Task: estimate the PBEsol result for Mn2V2Cr3Ru [Pmmm] (remark: doubtful).
Answer: density of states N(E) averaged over approximately E$_{F}$ ± 0.4 eV 0.930 states/eV per atom, spin polarization near E$_{F}$ 28.32 %, G$_{Hill}$ 116.6 GPa, VRH Young's modulus 298.0 GPa, maximum phonon frequency at Γ (simulation cell) 325.6 1/cm and maximum local spin moment 2.252 μ_B

Q: What does PBEsol give for O$_{7}$Si$_{2}$VZr [C2, monoclinic]?
A: The maximum local spin moment is 2.497 μ_B.

Task: estimate the r2SCAN result for a (11$\bar{2}$0)-oriented surface of CCrMo [P3m1, trigonal] (7.3 Å thick layer).
Answer: density of states N(E) averaged over approximately E$_{F}$ ± 0.2 eV 0.808 states/eV per atom

Task: estimate the PBEsol+DMFT result for neutral $\mathrm{V_{O}}$ (next to 1 Bi, 1 In and 1 Ru) in BiIn$_{2}$O$_{8}$Ru [Cmmm, orthorhombic] (supercell size: 24 atoms).
Answer: largest paramagnetic-state d-shell local moment at long times 2.237 μ_B and maximum equal-time d-shell moment 2.596 μ_B

Q: What does r2SCAN give for AuPt$_{3}$ [Pm$\bar{3}$m, cubic] (remark: doubtful)?
A: The mixing energy relative to Pt and Au in the Fm$\bar{3}$m structure is 58.27 meV atom⁻¹.

Task: estimate the PBEsol result for neutral $\mathrm{Au_{i}}$ in trigonal barium disilicide [P$\bar{3}$m1, trigonal] (supercell size: 27 atoms).
Answer: density of states N(E) averaged over approximately E$_{F}$ ± 0.4 eV 0.337 states/eV per atom

Q: What does PBEsol give for Sr2Sc4SO7 [C2/m]?
A: The calculated bandgap is 1.66 eV.

Q: What does WC give for a (001)-oriented surface of HgKSe [C2/m, monoclinic] (7.2 Å thick layer)?
A: The electron affinity χ is 2.43 eV.

Q: What does r2SCAN give for a sheet of Ge2S3Se?
A: The electron affinity χ is 5.74 eV.

Task: estimate the PBEsol result for Mg substituting for Ca in CaIrAl4Si2 [P4/mmm] (1 in 4).
Answer: density of states N(E) averaged over approximately E$_{F}$ ± 0.4 eV 0.228 states/eV per atom

Task: estimate the PBEsol result for a (001)-oriented surface of Br$_{2}$Po$_{2}$Th [C2/m, monoclinic] (13.5 Å thick layer).
Answer: VBM depth below vacuum 4.89 eV

Task: estimate the LDA result for a (110)-oriented surface of monoclinic aluminium niobate [C2/m, monoclinic] (7.2 Å thick layer).
Answer: electron affinity χ 3.72 eV